| Crystal | Symmetry | Case | Method | Result |
|---|---|---|---|---|
| tetragonal LaPd4Ge2 | P4_2/mnm, tetragonal | Al replacing Ge, 1 out of 8 | r²SCAN+SOC | electronic density of states near the Fermi level (within about 0.4 eV) 0.514 states/eV per atom |
| tetragonal LaScRhSi2 | I-4m2, tetragonal | - | r²SCAN+SOC | formation energy from the elements -0.96 eV atom⁻¹ |